We ran HSE06 with a spin-orbit shift on a GaGeTe/PbI₂ heterobilayer and found that its calculated lower sheet's gap is 2.450 eV and its calculated upper sheet's gap is 1.585 eV.
When HfS2 on Bi2Te2S is calculated with HSE06 with a spin-orbit shift, the calculated lower sheet's gap is 0.576 eV and the calculated upper sheet's gap is 2.007 eV.
When a Bi₂Te₂S/PdS₂ heterobilayer is calculated with HSE06 with a spin-orbit shift, the calculated lower sheet's gap is 2.214 eV and the calculated upper sheet's gap is 0.576 eV.
When Bi2Se3 on GeSe is calculated with HSE06 with a spin-orbit shift (remark: unreliable, as it has next to no gap), the calculated lower sheet's gap is 1.819 eV and the calculated upper sheet's gap is 0.792 eV.
When GaSe on PbBi2Te4 is calculated with HSE06 with a spin-orbit shift, the calculated lower sheet's gap is 0.449 eV and the calculated upper sheet's gap is 2.983 eV.
When a GeBi₂Te₄/PtSe₂ heterobilayer is calculated with HSE06 with a spin-orbit shift, the calculated lower sheet's gap is 1.741 eV and the calculated upper sheet's gap is 0.532 eV.
When a PbBi₂Te₄/HfS₂ heterobilayer is calculated with HSE06 with a spin-orbit shift, the calculated lower sheet's gap is 2.007 eV and the calculated upper sheet's gap is 0.449 eV.
When a GeBi₂Te₄/WSi₂N₄ heterobilayer is calculated with HSE06 with a spin-orbit shift, the calculated lower sheet's gap is 2.730 eV and the calculated upper sheet's gap is 0.532 eV.
We ran HSE06 with a spin-orbit shift on a CdI₂/PbI₂ heterobilayer and found that its calculated lower sheet's gap is 2.450 eV and its calculated upper sheet's gap is 3.116 eV.
We ran HSE06 with a spin-orbit shift on Bi2Te3 on In2Se3-oct and found that its calculated lower sheet's gap is 1.504 eV and its calculated upper sheet's gap is 0.439 eV.
We ran HSE06 with a spin-orbit shift on Bi2Te2Se on MoS2 and found that its calculated lower sheet's gap is 2.074 eV and its calculated upper sheet's gap is 0.506 eV.
We ran HSE06 with a spin-orbit shift on BiTeBr on phosphorene (remark: unreliable, as it has next to no gap) and found that its calculated lower sheet's gap is 1.554 eV and its calculated upper sheet's gap is 1.226 eV.
When a BiTeBr/In2Se3-down heterobilayer is calculated with HSE06 with a spin-orbit shift (remark: unreliable, as it has next to no gap), the calculated lower sheet's gap is 1.504 eV and the calculated upper sheet's gap is 1.226 eV.
We ran HSE06 with a spin-orbit shift on MoTeSe on PbI2 and found that its calculated lower sheet's gap is 2.450 eV and its calculated upper sheet's gap is 1.592 eV.
When Sb2Te2Se on BiI3 is calculated with HSE06 with a spin-orbit shift, the calculated lower sheet's gap is 2.035 eV and the calculated upper sheet's gap is 0.762 eV.
We ran HSE06 with a spin-orbit shift on a Bi₂Te₃/ZrNI heterobilayer and found that its calculated lower sheet's gap is 1.168 eV and its calculated upper sheet's gap is 0.439 eV.
We ran HSE06 with a spin-orbit shift on a CdPSe₃/BiTeBr heterobilayer and found that its calculated lower sheet's gap is 1.226 eV and its calculated upper sheet's gap is 2.368 eV.